compound; symmetry; case; functional; result
Ag2CdPb; Fm-3m; using the Li2CdPb cell parameters; PBEsol; "mean distance to the nearest neighbour 2.917 Å; mean distance from the Ag site to its 8 nearest neighbours 2.917 Å"
KCuCrN2; P-4m2; on the lattice of KCuWN2; PBE; "mean distance to the nearest neighbour 2.214 Å; mean distance from the Cr site to its 4 nearest neighbours 2.036 Å"
AuLi5Cl6; R3; +2.4% uniaxial strain along [0001], other dimensions held; PBE; "mean distance to the nearest neighbour 2.410 Å; shortest distance from Cl to its first shell of neighbours 2.398 Å; longest distance from Cl to its first shell of neighbours 2.658 Å"
SnGe3SSe3; Pm; uniaxially strained by +3.6% along [010], zero transverse strain; rev-vdW-DF2; "mean distance to the nearest neighbour 2.571 Å; shortest distance from Ge to its first shell of neighbours 2.402 Å; longest distance from Ge to its first shell of neighbours 2.646 Å"
Hf2ZrNbO8; Pmm2; +2.4% (010) biaxial strain, out-of-plane dimension fixed; LDA; "mean distance to the nearest neighbour 2.044 Å; shortest distance from Hf to its first shell of neighbours 2.044 Å; longest distance from Hf to its first shell of neighbours 2.407 Å"
TaSi3C4; P3m1; uniaxially strained by +1.6% along [11-20], zero transverse strain; PBEsol; "mean distance to the nearest neighbour 1.933 Å; shortest distance from Si to its first shell of neighbours 1.898 Å; longest distance from Si to its first shell of neighbours 1.928 Å"
GaAl6As7; R3m; +1.12% shear strain between [0001] and [1-100]; PBE; "mean distance to the nearest neighbour 2.479 Å; shortest distance from As to its first shell of neighbours 2.477 Å; longest distance from As to its first shell of neighbours 2.490 Å"
SrGa2H2; P-3m1; on the lattice of BaGa2H2; PBEsol; "mean distance to the nearest neighbour 1.892 Å; mean distance from the Sr site to its 6 nearest neighbours 2.640 Å"
CaMgZn4As4; P2/m; -3.6% (001) biaxial strain, out-of-plane dimension fixed; PBEsol; "mean distance to the nearest neighbour 2.519 Å; shortest distance from Zn to its first shell of neighbours 2.430 Å; longest distance from Zn to its first shell of neighbours 2.871 Å"
tetragonal PbTiO3; P4mm; +2% (110) biaxial strain, out-of-plane dimension fixed; PBEsol; "mean distance to the nearest neighbour 1.993 Å; shortest distance from Ti to its first shell of neighbours 1.748 Å; longest distance from Ti to its first shell of neighbours 1.992 Å"
ZrNBr; -; 2D sheet, ε_biax = -1% in plane; PBEsol; "mean distance to the nearest neighbour 2.362 Å; height between the outermost atoms 6.559 Å; shortest distance from Zr to its first shell of neighbours 2.113 Å; longest distance from Zr to its first shell of neighbours 2.168 Å"
PtCu3As2; P-4m2; [001]–[110] shear strain: +1.5%; LDA; "mean distance to the nearest neighbour 2.434 Å; shortest distance from Cu to its first shell of neighbours 2.363 Å; longest distance from Cu to its first shell of neighbours 2.712 Å"
Ba2HgZnO4; P4/mmm; +2% (001) biaxial strain, out-of-plane dimension fixed; PBE; "mean distance to the nearest neighbour 2.216 Å; shortest distance from Hg to its first shell of neighbours 2.014 Å; longest distance from Hg to its first shell of neighbours 2.014 Å"
HfZr3C3N; R3m; +1.6% (11-20) biaxial strain, out-of-plane dimension fixed; PBEsol; "mean distance to the nearest neighbour 2.305 Å; shortest distance from N to its first shell of neighbours 2.329 Å; longest distance from N to its first shell of neighbours 2.390 Å"
ZnS; P63mc; using the ZnSe cell parameters; PBEsol; "mean distance to the nearest neighbour 2.439 Å; mean distance from the S site to its 4 nearest neighbours 2.443 Å"
strontianite (SrCO3); -; using the CaCO3 cell parameters; PBE; "mean distance to the nearest neighbour 1.517 Å; mean distance from the Sr site to its 6 nearest neighbours 2.445 Å"
PbFe2SnO6; R3; [1-100]–[11-20] shear strain: +2.25%; PBE; "mean distance to the nearest neighbour 2.020 Å; shortest distance from Pb to its first shell of neighbours 2.447 Å; longest distance from Pb to its first shell of neighbours 2.632 Å"
In2Al2N3P; Pmm2; uniaxially strained by +3% along [100], zero transverse strain; LDA; "mean distance to the nearest neighbour 2.058 Å; shortest distance from N to its first shell of neighbours 1.955 Å; longest distance from N to its first shell of neighbours 2.183 Å"
PtAu; P-6m2; uniaxially strained by +1% along [0001], zero transverse strain; r2SCAN; "mean distance to the nearest neighbour 2.803 Å; shortest distance from Au to its first shell of neighbours 2.803 Å; longest distance from Au to its first shell of neighbours 2.927 Å"
TiTa2Si6; C222; -3% uniaxial strain along [010], other dimensions held; PBE; "mean distance to the nearest neighbour 2.560 Å; shortest distance from Si to its first shell of neighbours 2.538 Å; longest distance from Si to its first shell of neighbours 2.809 Å"
Pd2CuIn; P3m1; using the Ag2CuIn cell parameters; PBEsol; "mean distance to the nearest neighbour 2.673 Å; mean distance from the Pd site to its 12 nearest neighbours 2.822 Å"
BaZrO3; I4/mcm; on the lattice of SrZrO3; PBE; "mean distance to the nearest neighbour 2.214 Å; mean distance from the Ba site to its 8 nearest neighbours 2.840 Å"
orthorhombic MgGeN2; Pna21; +3% (100) biaxial strain, out-of-plane dimension fixed; LDA; "mean distance to the nearest neighbour 1.929 Å; shortest distance from N to its first shell of neighbours 1.871 Å; longest distance from N to its first shell of neighbours 2.147 Å"
MnCoPt3Ni3; P-4m2; -2.25% (001) biaxial strain, out-of-plane dimension fixed; LDA; "mean distance to the nearest neighbour 2.500 Å; shortest distance from Co to its first shell of neighbours 2.503 Å; longest distance from Co to its first shell of neighbours 2.612 Å"
SnSi3Ge4; Amm2; +1.2% shear strain between [100] and [001]; PBE; "mean distance to the nearest neighbour 2.449 Å; shortest distance from Ge to its first shell of neighbours 2.401 Å; longest distance from Ge to its first shell of neighbours 2.612 Å"
cubic Ni4N; -; +1% (110) biaxial strain, out-of-plane dimension fixed; PBEsol; "mean distance to the nearest neighbour 2.000 Å; shortest distance from Ni to its first shell of neighbours 1.848 Å; longest distance from Ni to its first shell of neighbours 2.626 Å"
Te2MoO9; Cmmm; using the W2MoO9 cell parameters; PBEsol; "mean distance to the nearest neighbour 1.912 Å; mean distance from the Te site to its 6 nearest neighbours 1.928 Å"
BiMnSe3; C2/m; on the lattice of BiMnS3; rev-vdW-DF2; "mean distance to the nearest neighbour 2.489 Å; mean distance from the Se site to its 2 nearest neighbours 2.416 Å"
NbTi; Cmmm; using the NbMn cell parameters; PBEsol; "mean distance to the nearest neighbour 2.551 Å; mean distance from the Ti site to its 14 nearest neighbours 2.810 Å"
Pb2TiSnO6; P4/mmm; using the Ba2TiSnO6 cell parameters; PBEsol; "mean distance to the nearest neighbour 2.159 Å; mean distance from the Pb site to its 12 nearest neighbours 2.867 Å"
Sr3CdIrO6; R-3c; +1.6% (0001) biaxial strain, out-of-plane dimension fixed; LDA; "mean distance to the nearest neighbour 2.174 Å; shortest distance from O to its first shell of neighbours 2.010 Å; longest distance from O to its first shell of neighbours 2.010 Å"
Ga5AlN5P; Cm; +1% uniaxial strain along [010], other dimensions held; PBE; "mean distance to the nearest neighbour 1.995 Å; shortest distance from N to its first shell of neighbours 1.941 Å; longest distance from N to its first shell of neighbours 2.097 Å"